DFT results

Calculations on Cu(dmap)2 adsorbed on Al-terminated θ-CuAl2(001) precovered with 3.8 CH3 per nm² (1.83 nm² cell, dmap: 1-dimethylamino-2-propoxide) with r²SCAN+rVV10//rev-vdW-DF2 (remark: the same calculation in rev-vdW-DF2 missed its lab check on clean surfaces; the surface itself rearranges; the layer rearranges into a higher form than its reference, and a lower one may exist; the search may have missed a lower arrangement of the layer; it binds differently on the clean surface) yield an adsorption energy relative to that on the clean surface (positive = destabilized) of -0.28 eV. With rev-vdW-DF2, we obtain for a supported Cu_4 cluster on hydroxylated α-Al<sub>2</sub>O<sub>3</sub>(0001) at a bridging-OH density of 15.3 nm⁻² (minimum-energy configuration found, non-reacted with the surface) (remark: the same calculation in r2SCAN+rVV10 missed its lab check) an energy gain per atom on clustering of isolated adatoms (positive if clustering is favourable) of 1.17 eV, a binding energy of one atom to the rest of the adsorbed cluster, relative to an isolated adatom (positive if bound) of 1.89 eV, a formation energy per atom with respect to bulk metal of 1.59 eV, an E<sub>b</sub>/n relative to isolated gas-phase atoms (positive = bound) of 2.01 eV and an energy to split into supported clusters of 2 and 2 atoms of 0.92 eV. Calculations on an ordered monolayer of the sulfonic acid C12H26O3S (R-SO3H → RSO3* + ½ H2, R = dodecyl) on bare Ru(0001) (3.97 molecules per nm², 1 per cell) with rev-vdW-DF2 (remark: not checked against measurements) yield an average reaction energy per adsorbate (uncoated surface and gas as reference, negative = favourable) of -2.69 eV, a monolayer formation energy per unit area from the uncoated surface and the gas (negative if favourable) of -10.7 eV/nm² and a Φ<sub>bare</sub> of 5.34 eV. With ωB97M-V//ωB97X-D3(BJ), we obtain for the gas-phase dissociative electron attachment e⁻ + SiH(vinyl) → Si(vinyl) + H⁻ (remark: not checked against measurements) a thermodynamic threshold (T = 0 K) of 2.48 eV. With a mean-field microkinetic model on rev-vdW-DF2 (worse than guessing on published processes), we obtain for Ir growth on Ir(111) by thermal ALD with Ir(C2H4)2Cp–O<sub>3</sub>–H<sub>2</sub> cycles (doses: 10 Pa for 2 s then 100 Pa for 10 s then 100 Pa for 10 s, with 5 s purges) (remark: this model missed its lab check; the model has no sink for the precursor's carbon, so any that stays limits growth; no growth of Ir; that may be false, as this functional puts deposition too far uphill; not yet steady) a net growth per cycle of iridium at a deposition temperature of 100 °C of 0.032 atoms/nm². Calculations on one HCl molecule in hydrogenated amorphous silicon carbide (SiC:H) with 42% H (modelled as Si40C44H60) (at one cell's bottleneck, centred 1.55 Å from the nearest atom of the undisturbed glass, closest contact H to H 1.39 Å, at the transition state) with r²SCAN+rVV10 (remark: the glass is a bond-switching model; for the intact gas, which may also react with the glass) yield a harmonic wavenumber ν̃ of the highest-frequency guest mode in a rigid glass matrix of 2370 cm-1, a harmonic wavenumber ν̃ of the 2nd highest guest mode in a rigid glass matrix of 560 cm-1, a harmonic vibrational frequency of the guest's 3rd highest mode with the glass atoms frozen of 480 cm-1, a 4th highest harmonic frequency of the guest (host atoms fixed) of 280 cm-1 and a 5th highest harmonic frequency of the guest (host atoms fixed) of 190 cm-1. With scalar-relativistic r²SCAN, we obtain for the Be–Zr pair (neutral atoms, isolated) (lowest electronic state found, interaction energy divided by the bare nuclear Coulomb repulsion) (remark: not checked against measurements; r2SCAN's free Zr atom has a configuration that isn't the lowest in CCSD(T)) a ratio of the interatomic potential to the unscreened nuclear Coulomb repulsion at 2.2 Å of -0.000856. With DFT-r2SCAN, we obtain for one additional F atom incorporated in an amorphous TaN matrix (strongest binding site in one cell, Ta neighbor distances 2.11/2.12/2.49 Å) (remark: a learned potential made the glass) a lowest of the three F vibrational frequencies with host atoms fixed of 244 cm-1, a F vibrational frequency (host atoms fixed, middle of three modes) of 286 cm-1 and a frequency of the highest of three localized F vibrations with the host held fixed of 468 cm-1.